DFT results

crystal	space group	case	functional	remark	result
IInPSc	P4mm	pressurized to 3 GPa	optB88-vdW	-	calculated energy band gap 0.00 eV
NiAu7	Fm-3m	-	PET-OMat-S (machine-learned potential)	without LO-TO splitting	highest-frequency Γ mode without LO–TO splitting 159 1/cm
HfO6Pb2Zr	I4mm	-	PBEsol+U	-	directionally averaged hole effective mass (harmonic mean) 0.562 mₑ
ordered Zr0.5Ti0.5O2	P-3m1	-	DFT-LDA	-	V/N 12.5 Å³/atom
AgLiNd2Sb4	P-4m2	-	PET-OMat-S (machine-learned potential)	-	ΔEf -0.78 eV/atom
alpha-CTa2	-	-	DFT (PBE)	-	electronic density of states near the Fermi level (within about 0.2 eV) 0.229 states/eV per atom; ⟨vF⟩ 4.565 10⁵ m/s
Mo3ReS8	P-6m2	biaxially strained by +1% in the (0001) plane	PBE+D3(BJ)	-	strain component in the direction normal to (0001) -0.444 %
Se4VZr	-	freestanding sheet	HSE06 hybrid DFT	-	net spin moment 0.21 μ_B/atom